Calculated properties

Q: What does r²SCAN give for a Ga atom (bonded to 4 O; 3.80 Å from the defect) at an O vacancy holding two H (charge +2; as one H on metal and a hydroxyl; the missing O was bonded to 2 Ga and 1 Zn; nearest metals Zn at 1.7 Å, Ga at 1.8 Å, Ga at 3.1 Å, Ga at 3.3 Å and Ga at 3.3 Å) in a-GaZnO (Ga:Zn = 2:1) (remark: not checked against measurements; a learned potential made the glass; includes a lasting rearrangement of the glass; without the cell's charged background, about 0.2 eV higher per unit of positive charge; with the core hole its sign may differ)?
A: The initial-state Ga 1s binding-energy shift (relative to its element's mean in the defect-free film) is 0.63 eV and the initial-state Ga 1s binding-energy shift (relative to the same atom without the defect) is 0.09 eV.

Task: estimate the r²SCAN result for a Ga atom (bonded to 4 O; 3.15 Å from the defect) at interstitial H (charge -1; as a hydroxyl; nearest metals Ga at 2.4 Å, Ga at 2.6 Å, Ga at 2.8 Å, Ga at 2.8 Å and Ga at 2.9 Å) in glassy Ga2O3 (remark: not checked against measurements; a learned potential made the glass; metals trap two of the electrons; without the cell's charged background, about 0.2 eV higher per unit of positive charge; with the core hole its sign may differ).
Answer: initial-state Ga 1s binding-energy shift (relative to its element's mean in the defect-free film) 0.12 eV and initial-state Ga 1s binding-energy shift (relative to the same atom without the defect) 0.10 eV

Task: estimate the r²SCAN result for a Ga atom (bonded to 6 O; 3.60 Å from the defect) at an O vacancy (charge 0; the missing O was bonded to 2 In and 1 Ga; nearest metals Ga at 1.5 Å, In at 1.9 Å, In at 2.4 Å, In at 3.2 Å and Ga at 3.3 Å) in amorphous In-Ga oxide (In:Ga = 2:1) (remark: not checked against measurements; a learned potential made the glass; with the core hole its sign may differ).
Answer: initial-state Ga 1s binding-energy shift (relative to its element's mean in the defect-free film) -0.15 eV and initial-state Ga 1s binding-energy shift (relative to the same atom without the defect) 0.17 eV

Q: What does r²SCAN give for a Ga atom (bonded to 4 O; to 5 O without the defect; 2.29 Å from the defect) at an O vacancy (charge +2; the missing O was bonded to 1 In and 3 Ga; nearest metals Ga at 2.2 Å, Ga at 2.3 Å, Ga at 2.3 Å, In at 2.7 Å and Ga at 3.0 Å) in a-InGaO (In:Ga = 1:1) (remark: not checked against measurements; a learned potential made the glass; without the cell's charged background, about 0.2 eV higher per unit of positive charge; with the core hole its sign may differ)?
A: The initial-state Ga 1s binding-energy shift (relative to its element's mean in the defect-free film) is 0.59 eV and the initial-state Ga 1s binding-energy shift (relative to the same atom without the defect) is 0.49 eV.

Task: estimate the r²SCAN result for a Ga atom (bonded to 4 O; 2.96 Å from the defect) at interstitial H (charge -1; as a hydroxyl; nearest metals Ga at 2.3 Å, Ga at 2.4 Å, Ga at 2.6 Å, Ga at 3.0 Å and In at 3.3 Å) in a-InGaO (In:Ga = 1:2) (remark: not checked against measurements; a learned potential made the glass; metals trap two of the electrons, and in HSE06 such forms are almost never as stable as charge +1; without the cell's charged background, about 0.2 eV higher per unit of positive charge; with the core hole its sign may differ).
Answer: initial-state Ga 1s binding-energy shift (relative to its element's mean in the defect-free film) 0.21 eV and initial-state Ga 1s binding-energy shift (relative to the same atom without the defect) -0.17 eV

Task: estimate the r²SCAN result for a Ga atom (bonded to 4 O; 3.52 Å from the defect) at an O vacancy holding one H (charge +1; as H on metal; the missing O was bonded to 2 Ga and 1 Zn; nearest metals Ga at 2.0 Å, Ga at 2.0 Å, Zn at 2.6 Å, Ga at 3.1 Å and Ga at 3.3 Å) in a-GaZnO (Ga:Zn = 5:1) (remark: not checked against measurements; a learned potential made the glass; without the cell's charged background, about 0.2 eV higher per unit of positive charge; with the core hole its sign may differ).
Answer: initial-state Ga 1s binding-energy shift (relative to its element's mean in the defect-free film) 0.13 eV and initial-state Ga 1s binding-energy shift (relative to the same atom without the defect) 0.26 eV

Q: What does r²SCAN give for a Ga atom (bonded to 4 O; 3.79 Å from the defect) at interstitial H (charge -1; as H on metal; nearest metals Ga at 1.6 Å, In at 2.0 Å, Zn at 3.0 Å, Ga at 3.1 Å and In at 3.5 Å) in amorphous In-Ga-Zn-O (In:Ga:Zn = 2:3:1) (remark: not checked against measurements; a learned potential made the glass; usually not the lowest form at this charge; includes a lasting rearrangement of the glass; without the cell's charged background, about 0.2 eV higher per unit of positive charge; with the core hole its sign may differ)?
A: The initial-state Ga 1s binding-energy shift (relative to its element's mean in the defect-free film) is -0.22 eV and the initial-state Ga 1s binding-energy shift (relative to the same atom without the defect) is -0.02 eV.

Q: What does r²SCAN give for a Ga atom (bonded to 4 O; 3.01 Å from the defect) at interstitial H (charge -1; as H on metal; nearest metals Zn at 1.6 Å, Zn at 1.7 Å, Ga at 3.0 Å, Ga at 3.1 Å and Zn at 3.6 Å) in amorphous In-Ga-Zn-O (In:Ga:Zn = 1:1:4) (remark: not checked against measurements; a learned potential made the glass; usually not the lowest form at this charge; without the cell's charged background, about 0.2 eV higher per unit of positive charge; with the core hole its sign may differ)?
A: The initial-state Ga 1s binding-energy shift (relative to its element's mean in the defect-free film) is -0.04 eV and the initial-state Ga 1s binding-energy shift (relative to the same atom without the defect) is 0.01 eV.

Task: estimate the r²SCAN result for a Ga atom (neighbours O at 1.84, 1.84 and 1.86 Å; H at 1.58 Å; nearest metal Zn at 2.84 Å; 1.58 Å from the defect) at an O vacancy holding two H (charge 0; as two H on metals; the missing O was bonded to 1 Ga and 3 Zn; nearest metals Zn at 1.6 Å, Ga at 2.0 Å, Zn at 2.2 Å, Zn at 2.3 Å and Ga at 3.3 Å) in a-GaZnO (Ga:Zn = 1:5) (remark: not checked against measurements; a learned potential made the glass; with the core hole its sign may differ).
Answer: initial-state Ga 1s binding-energy shift (relative to its element's mean in the defect-free film) 0.31 eV and initial-state Ga 1s binding-energy shift (relative to the same atom without the defect) 0.08 eV

Q: What does r²SCAN give for a Ga atom (bonded to 4 O; 3.60 Å from the defect) at interstitial H (charge +1; as a hydroxyl; nearest metals Ga at 2.4 Å, Ga at 2.5 Å, Ga at 2.7 Å, Ga at 2.7 Å and In at 3.5 Å) in a-InGaO (In:Ga = 1:5) (remark: not checked against measurements; a learned potential made the glass; includes a lasting rearrangement of the glass; without the cell's charged background, about 0.2 eV higher per unit of positive charge; with the core hole its sign may differ)?
A: The initial-state Ga 1s binding-energy shift (relative to its element's mean in the defect-free film) is 0.41 eV and the initial-state Ga 1s binding-energy shift (relative to the same atom without the defect) is 0.13 eV.

Task: estimate the r²SCAN result for a Ga atom (with a share of the trapped electrons; neighbours O at 1.87, 1.89 and 1.90 Å; nearest metal Ga at 2.54 Å; 1.51 Å from the defect) at an O vacancy (charge 0; the missing O was bonded to 3 Ga; nearest metals Ga at 1.5 Å, Ga at 1.9 Å, Ga at 2.1 Å, Zn at 3.2 Å and Zn at 3.6 Å) in amorphous Ga-Zn oxide (Ga:Zn = 1:1) (remark: not checked against measurements; a learned potential made the glass; includes a lasting rearrangement of the glass; with the core hole its sign may differ).
Answer: initial-state Ga 1s binding-energy shift (relative to its element's mean in the defect-free film) -0.12 eV and initial-state Ga 1s binding-energy shift (relative to the same atom without the defect) -0.20 eV

Task: estimate the r²SCAN result for a Ga atom (bonded to 4 O; 3.10 Å from the defect) at an O vacancy with one H 2.5 Å away (charge -1; as H on metal; the missing O was bonded to 1 In and 2 Zn; the metals nearest to the vacant site are Zn at 1.2 Å, In at 1.9 Å, Zn at 2.8 Å, Ga at 3.1 Å and Ga at 3.4 Å) in low-density amorphous structure of InGaZnO4 at 5.24 grams per cubic centimetre (remark: not checked against measurements; a learned potential made the glass; metals trap two of the electrons, and in HSE06 such forms are almost never as stable as charge +1; without the cell's charged background, about 0.2 eV higher per unit of positive charge; with the core hole its sign may differ).
Answer: initial-state Ga 1s binding-energy shift (relative to its element's mean in the defect-free film) 0.17 eV and initial-state Ga 1s binding-energy shift (relative to the same atom without the defect) 0.07 eV

Q: What does r²SCAN give for a Ga atom (with a share of the trapped electrons; neighbours O at 1.93, 1.95 and 2.14 Å; H at 1.80 Å; nearest metal Ga at 2.47 Å; 1.28 Å from the defect) at an O vacancy holding one H (charge -1; as H on metal; the missing O was bonded to 2 Ga and 1 Zn; nearest metals Ga at 1.3 Å, Ga at 1.7 Å, Zn at 2.1 Å, Ga at 3.0 Å and Ga at 3.5 Å) in amorphous In-Ga-Zn oxide (In:Ga:Zn = 1:4:1) (remark: not checked against measurements; a learned potential made the glass; metals trap two of the electrons, and in HSE06 such forms are almost never as stable as charge +1; without the cell's charged background, about 0.2 eV higher per unit of positive charge; with the core hole its sign may differ)?
A: The initial-state Ga 1s binding-energy shift (relative to its element's mean in the defect-free film) is 0.06 eV and the initial-state Ga 1s binding-energy shift (relative to the same atom without the defect) is 0.04 eV.

Task: estimate the r²SCAN result for a Ga atom (bonded to 4 O; to 5 O without the defect; 3.48 Å from the defect) at interstitial H (charge -1; as H on metal; nearest metals Ga at 1.5 Å, Zn at 2.3 Å, Ga at 3.1 Å, Ga at 3.2 Å and Ga at 3.2 Å) in amorphous In-Ga-Zn-O (In:Ga:Zn = 1:2:1) (remark: not checked against measurements; a learned potential made the glass; usually not the lowest form at this charge; without the cell's charged background, about 0.2 eV higher per unit of positive charge; with the core hole its sign may differ).
Answer: initial-state Ga 1s binding-energy shift (relative to its element's mean in the defect-free film) 0.07 eV and initial-state Ga 1s binding-energy shift (relative to the same atom without the defect) 0.22 eV

Task: estimate the r²SCAN result for a Ga atom (bonded to 4 O; 3.81 Å from the defect) at an O vacancy holding one H (charge -1; as H on metal; the missing O was bonded to 1 In, 1 Ga and 2 Zn; nearest metals In at 1.7 Å, Zn at 2.1 Å, Zn at 2.2 Å, Ga at 2.6 Å and Ga at 3.5 Å) in amorphous In-Ga-Zn-O (In:Ga:Zn = 1:1:2) (remark: not checked against measurements; a learned potential made the glass; metals trap two of the electrons, and in HSE06 such forms are almost never as stable as charge +1; without the cell's charged background, about 0.2 eV higher per unit of positive charge; with the core hole its sign may differ).
Answer: initial-state Ga 1s binding-energy shift (relative to its element's mean in the defect-free film) -0.34 eV and initial-state Ga 1s binding-energy shift (relative to the same atom without the defect) -0.03 eV

Task: estimate the r²SCAN result for a Ga atom (bonded to 4 O; to 5 O without the defect; 2.06 Å from the defect) at an O vacancy (charge +2; the missing O was bonded to 2 In and 1 Ga; nearest metals Ga at 2.1 Å, In at 2.4 Å, In at 2.4 Å, In at 3.5 Å and Ga at 3.7 Å) in amorphous In-Ga-Zn-O (In:Ga:Zn = 3:2:1) (remark: not checked against measurements; a learned potential made the glass; without the cell's charged background, about 0.2 eV higher per unit of positive charge; with the core hole its sign may differ).
Answer: initial-state Ga 1s binding-energy shift (relative to its element's mean in the defect-free film) 0.19 eV and initial-state Ga 1s binding-energy shift (relative to the same atom without the defect) 0.62 eV